Computed values

formula; space group; system; theory; remark; result; lab value
Bi2RuFeO6; R3; -; AM05; doubtful: it includes the strain energy of another functional's geometry; formation energy per atom -1.02 eV/atom; -
AuBr (gold monobromide); -; nanosheet; DFT (PBEsol); -; CBM depth below vacuum 3.24 eV; -
HfGe2SiO8; C2/m; -; MACE-MPA-0 (machine-learned potential); -; lowest optical phonon frequency at Γ (imaginary shown as negative) 96.99 cm-1; -
Zn2PCl; P3m1; -3.6% biaxial strain in the (0001) plane, other dimensions held; PBE+D3(BJ); -; "average distance from each atom to its closest neighbor 2.298 angstrom; minimum first-shell coordination distance d_min of Cl 2.498 angstrom; d_max from Cl to its first coordination shell 2.498 angstrom"; -
GeSb2STe3; -; nanosheet, +1.5% uniaxial strain in its plane, at right angles to a shortest lattice vector; DFT (PBE); doubtful; CBM depth below vacuum 4.56 eV; -
rock-salt niobium(IV) carbide; Fm-3m; -; DFT (PBEsol); -; bulk elastic modulus 322 GPa; bulk modulus 307 GPa (initial value from lattice parameter compression, shock-based marker pressure scale, high-pressure X-ray diffraction)
Co3V4Sn4; P3m1; -; DFT (PBEsol); doubtful; average volume per atom 15.2 A^3/atom; -
Ti3CN2; C2/m; -; LAK; -; electronic density of states near the Fermi level (within about 0.4 eV) 0.343 states/eV per atom; -
Li2TiO3 (lithium metatitanate); Immm; +3.38% shear strain between [001] and [100]; PBE0; -; theoretical Eg (direct) 4.644 eV; -
cubic strontium hafnate; -; -; DFT (PBEsol); -; "Poisson's ratio (Voigt–Reuss–Hill average) 0.250; speed of sound (longitudinal, polycrystalline) 6.420 km/s; transverse sound velocity vt of the polycrystalline aggregate 3.705 km/s; elastic-constant Debye temperature TD 510.0 K"; SrHfO3 (orthorhombic perovskite, Pnma): longitudinal speed of sound 6118 m/s (ceramic, 298 K, 91% dense, ultrasonic pulse-echo), transverse speed of sound 3531 m/s (ceramic, 298 K, 91% dense, ultrasonic pulse-echo), Debye temperature 490 K (ceramic, from elastic constants, 91% dense, ultrasonic pulse-echo)
SiO2 (silicon dioxide); P1; -; DFT (PBEsol); -; CBM effective mass 0.58 mₑ; SiO2 (amorphous): electron mass 0.5 m_e (film, tunnelling effective mass, thermally grown thin oxide, Fowler-Nordheim tunnelling)
Hg4Zn4S3Te5; P3m1; +1.2% uniaxial strain along [1-100]; DFT (PBEsol); -; mean ε_trans -0.405 %; -
WHfSe2Te2; P-6m2; -1% uniaxial strain along [11-20]; PBE+D3(BJ); -; average volume per atom 22.8 A^3/atom; -
ZnS (zinc(II) sulfide); P3m1; -; DFT (PBEsol); -; "lattice parameter a 3.782 angstrom; lattice parameter c 43.29 angstrom; ρ 4.224 g/cm^3; average distance from each atom to its closest neighbor 2.317 angstrom; d_min(Zn–any atom) 2.314 angstrom"; ZnS (hexagonal, P63mc): density 4.09 g/cm³
ZrNiGe2; Pmn2_1; +1% biaxial strain in the (001) plane; PET-OMAD-S (machine-learned potential); -; "E(ε) − E(0) 2.522 meV per atom; average in-plane normal stress (+ tensile, − compressive) 2.530 GPa"; -
LuBiGa2O6; P4/mmm; -; MACE-MPA-0 (machine-learned potential); -; lowest optical phonon frequency at Γ (imaginary shown as negative) -203.0 cm-1; -